At the LAK on r2SCAN geometries level, an O atom (bonded to 1 Ga and 3 Zn; 2.75 Å from the defect) at an O vacancy holding two H (charge +2; as one H on metal and a hydroxyl; the missing O was bonded to 2 In and 1 Ga; nearest metals Ga at 1.8 Å, In at 2.3 Å, In at 2.4 Å, Zn at 3.4 Å and Zn at 3.7 Å) in amorphous 5:1:6 indium-gallium-zinc oxide (remark: such values missed their lab check; a learned potential made the glass) shows a quadrupole coupling C_Q of ¹⁷O of 1.81 MHz. At the r²SCAN level, the carbon-nitrogen complex with each atom occupying its own nickel vacancy in an off-centre position in NiSi (nickel monosilicide) (Pnma, #62) (structure type: MnP, supercell size: 96 sites) (remark: not checked against measurements; may include binding to the vacancies beside the guests; the two sharing one site, which wasn't tried, may be lower; the interaction reaches far, so further shells and periodic images may matter; only an order of magnitude, with no vibrational entropy) shows a log10 of the equilibrium pairing constant (the pairs' concentration over the product of the lone atoms', all per host atom, in dilute solution at 100 °C) of 17.6 and a log10 of the equilibrium pairing constant (the pairs' concentration over the product of the lone atoms', all per host atom, in dilute solution at 400 °C) of 9.9. According to r2SCAN ΔSCF on r2SCAN+rVV10 geometries, an S atom (bonded to H and C, and to In of the surface; donating an H bond to O) of intact adsorbed EtSH on clean (111) facet of bixbyite-structured In2O3 (coverage 0.56 × 10¹⁴ cm⁻²) (remark: its lab check passed, but had no case like this; at best metastable, as a reacted form is lower) has a core-level S 2p3/2 binding energy (from the vacuum level of the adsorbate-free surface, calibrated to one measured line) of 168.94 eV. At the r²SCAN level, La substituting for W in amorphous W39Si23N38 (site-averaged) (remark: a learned potential made the glass) shows a Bader charge of La of 1.37 e, a Bader volume of La of 18.0 Å³, a magnetic moment of La of 0 μB and a distance from La to its nearest atom of 2.38 Å. According to rev-vdW-DF2, the reaction HfCp2Cl2(g) + 0.7674 Si2H6(g) → HfSi(s) + 1.581 CpH(g) + 0.5349 SiCl2(g) + 1.047 C2H4(g) + 0.9302 HCl(g) (remark: this method missed its lab check, putting depositions too far uphill) has an electronic reaction energy of 3.21 eV, a reaction free energy with each gas at 1 bar (200 °C) of 1.60 eV, a reaction free energy with each gas at 1 bar (300 °C) of 1.25 eV and a reaction free energy with each gas at 1 bar (400 °C) of 0.91 eV. According to r²SCAN, an O atom (neighbours In at 2.08 Å (which has 5 O), In at 2.09 Å (5 O), Zn at 2.18 Å (5 O), In at 2.38 Å (5 O); 1.88 Å from the defect) at an O vacancy (charge +2; the missing O was bonded to 2 In and 1 Zn; nearest metals Zn at 2.3 Å, In at 2.3 Å, In at 2.5 Å, Zn at 3.0 Å and Zn at 3.1 Å) in In-Zn-O in the amorphous phase (In:Zn at. ratio 5:1) (remark: such values missed their lab check; a learned potential made the glass; the sign means little, as η is near 1) has a quadrupole coupling C_Q of ¹⁷O of -3.46 MHz and a field-gradient asymmetry η of 0.98. At the r2SCAN on HSE06 geometries level, the Lu-Nb pair (Lu_Hf–Nb_Hf) in baddeleyite-type hafnium dioxide (charge +1, spin 1/2, about C1 symmetry, nucleus: Hf with 7 O at 2.03 to 2.29 Å, 2.14 Å from the atom with the most spin) shows a net spin on the atom (in its Voronoi cell) of -0.014 electrons. According to r²SCAN, a Zn atom (bonded to 4 O; 3.43 Å from the defect) at an O vacancy (charge 0; the missing O was bonded to 1 In, 1 Ga and 1 Zn; nearest metals Ga at 1.6 Å, In at 1.6 Å, Zn at 2.0 Å, In at 3.3 Å and Zn at 3.4 Å) in amorphous 2:1:2 indium-gallium-zinc oxide (remark: such values missed their lab check; a learned potential made the glass; the sign means little, as η is near 1) has a quadrupole coupling C_Q of ⁶⁷Zn of -19.1 MHz and a field-gradient asymmetry η of 0.90. At the LAK on r2SCAN geometries level, an O atom (bonded to 2 In and 1 Ga; 2.70 Å from the defect) at interstitial H (charge -1; as H on metal; nearest metals Ga at 1.6 Å, In at 2.3 Å, In at 2.9 Å, In at 3.5 Å and In at 3.6 Å) in In-Ga-O in the amorphous phase (In:Ga at. ratio 2:1) (remark: such values missed their lab check; a learned potential made the glass; usually not the lowest form at this charge; includes a lasting rearrangement of the glass) shows a quadrupole coupling C_Q of ¹⁷O of 5.30 MHz. At the rev-vdW-DF2 level, the MoI4 adsorbate on the silicon-terminated (110) face of Mo3Si already covered by 8.9 additional silicon atoms per square nanometer (A = 1.35 nm²) (remark: this method missed its lab check on clean surfaces) shows an adsorption energy (negative if bound) of -2.86 eV. According to r2SCAN+rVV10//rev-vdW-DF2, CHCCHCHCHCCH/Rh(100) (remark: the same calculation in rev-vdW-DF2 missed its lab check) has a formation energy (against CH4(g) and H2(g)) of 5.76 eV. At the PBEsol ΔSCF on r2SCAN geometries level, F on O's site next to Y on Zr's site in HfZrO4 (Pc) (polar orthorhombic phase, Hf and Zr in alternate (001) planes, charge -2, on the O site with 2 Zr at 2.04 to 2.16 Å and 1 Hf at 2.13 Å, atom: F with 1 Hf at 2.10 Å, 1 Y at 2.19 Å, 1 Zr at 2.32 Å and 5 O at 2.46 to 2.69 Å, part of the defect) (remark: such values missed their lab check, which had only other elements) shows a core-level F 1s binding-energy shift (relative to F on O's site at charge +1) of -0.70 eV. At the r2SCAN-D4/SMD//B3LYP-D4 level, the aqueous cleavage of the Si-O bond of SiF3-OAl(OH)3⁻ (a cluster model of a silicate of Al) by acid hydrolysis with H3O⁺ (1 M etchant, 3 more waters treated explicitly, associative channel) (remark: this method missed its lab check; includes the metal's uptake of water; the metal may hold too few waters; forms with a further bridge, which can be much lower, were left out) shows a Gibbs energy of the product complex relative to the separated reactants (25 °C) of 1.8 kJ/mol. At the r2SCAN+rVV10 level, the band of the O-H stretch of hydrogen-bonded OH bonded to Hf and Si (the higher in wavenumber of 2 such; one mode per cell) at the reacting site after the step O-H* + Hf(NMe2)4 → O-Hf(NMe2)3* + HNMe2 on OH-terminated 4H-SiC(0001) (one OH per surface Si atom) (simulation cell of 1.0 nm²) (remark: not checked against measurements; an idealized termination; the product may have lower forms) shows an infrared intensity (per cell, field normal to the surface) of 4.1 km/mol. At the HSE06 level, Fe on Ge's site in rutile GeO2 (P42/mnm) (charge -1, spin 5/2, about D2h symmetry, nucleus: O with 3 Ge at 1.87 to 1.89 Å, 4.37 Å from the atom with the most spin, mean of 2 alike) shows a principal ¹⁷O hyperfine value (smallest in size) of -1.27 MHz, a principal ¹⁷O hyperfine value (middle in size) of -1.29 MHz, a principal ¹⁷O hyperfine value (largest in size) of -2.10 MHz and a core-polarization part of the isotropic ¹⁷O hyperfine coupling of 0.11 MHz. According to RPBE at r2SCAN's lattice, the C-Si pair (C_O–Si_Ga) in β-gallia (charge -1, at a 4-fold site of O and a 4-fold site of Ga, Cs symmetry, local vibrational mode: the highest of 2, shared by the defect's C and Si) (remark: its lab check passed, but had no case like this) has a harmonic wavenumber of 1015 cm-1. At the LAK on r2SCAN geometries level, P-doped GaAs (F-43m, 6.9×10²⁰ cm⁻³, 3.12% of As sites substituted) (without spin-orbit coupling, periodic arrangement of neutral dopant atoms, undoped bulk r2SCAN cell dimensions) (remark: not checked against measurements) shows an energy of the conduction valley at L relative to the band edge (undoped host) of 0.269 eV and a change on doping in the energy of the conduction valley at L relative to the band edge of -0.002 eV. According to PBEsol, N-doped Pca2₁ Hf0.5Zr0.5O2 with N substituting on 3.12% of the anion sublattice and compensating O vacancies on 1.56% of O sites (single-domain (001) epitaxial film at -2% in-plane biaxial strain, single Hf16Zr16O61N2 SQS, 1 ∥ long axis, 3 ∥ polarization defined relative to the fluorite phase) (remark: not checked against measurements; functionals disagree widely) has a piezoelectric constant d33,f of a clamped film (along its normal) of -1.22 pm/V. According to optB88-vdW//rev-vdW-DF2, SiHCl3* → SiHCl2* + Cl* on Co-precovered, Si-terminated CoSi2(111) (5.4 Co/nm²) (A = 1.12 nm²) (remark: the same calculation in rev-vdW-DF2 missed its lab check on clean surfaces' barriers; it may split as it lands; the program warned about an electronic state; DFT didn't follow the whole path) has an activation barrier from the adsorbed reactant of 0.28 eV. According to r²SCAN, heavily Ti-doped 4H-SiC (P6_3mc) with 2.78% substitution on the C sublattice (1.3×10²¹ cm⁻³) (periodic array of neutral dopants, site beside 4 Si (quasi-cubic), at the undoped r2SCAN lattice, lowest competing form, site symmetry 3m) (remark: not checked against measurements) has an energy relative to the preferred form with site symmetry m of 0.70 eV, a mean nearest-neighbor distance of Ti of 2.299 Å, a shortest nearest-neighbor distance of Ti of 2.195 Å, a longest nearest-neighbor distance of Ti of 2.610 Å and a displacement of Ti from the lattice site of 0.95 Å. According to HSE06, the Be-Zn pair (Be_Al–Zn_Al) in wurtzite aluminum nitride (charge +1, spin 3/2, about Cs symmetry, nucleus: Al with 4 N at 1.87 to 1.90 Å, 1.89 Å from the atom with the most spin, mean of 2 alike) (remark: a lower, rearranged state exists; a state with opposed spins is lower; the ground state is unsure) has a quadrupole coupling eQVzz/h of ²⁷Al of 4.82 MHz, a field-gradient asymmetry η of 0.29, a net spin on the atom (in its Voronoi cell) of -0.002 electrons, a net s spin on the atom (in its PAW sphere) of -0.003 electrons, a net p spin on the atom (in its PAW sphere) of -0.005 electrons and a net d spin on the atom (in its PAW sphere) of 0.004 electrons. According to r2SCAN+rVV10, zinc blende Al0.75Sc0.25N with As on 8.33% of the anion sites (zero stress, one Al36Sc12N44As4 special quasirandom structure (SQS)) has a volume per cation site of 23.99 Å³. According to HSE06 on r2SCAN geometries, a Ga atom (bonded to 4 O; 3.80 Å from the defect) at an O vacancy holding two H (charge +2; as one H on metal and a hydroxyl; the missing O was bonded to 2 Ga and 1 Zn; nearest metals Ga at 1.8 Å, Zn at 2.2 Å, Ga at 2.9 Å, Zn at 3.1 Å and Ga at 3.2 Å) in Ga-Zn-O in the amorphous phase (Ga:Zn at. ratio 1:1) (remark: such values missed their lab check; a learned potential made the glass) has a quadrupole coupling C_Q of ⁷¹Ga of -15.8 MHz. At the r²SCAN level, the H interstitial (H_i) in Ta4N5 (I4/m, #87) (most favorable position, H 1-fold coordinated by N, with respect to H in gaseous H2) (remark: not checked against measurements) shows a solution energy (without zero-point energy) of 1.20 eV and a solution energy (with zero-point energy) of 1.37 eV.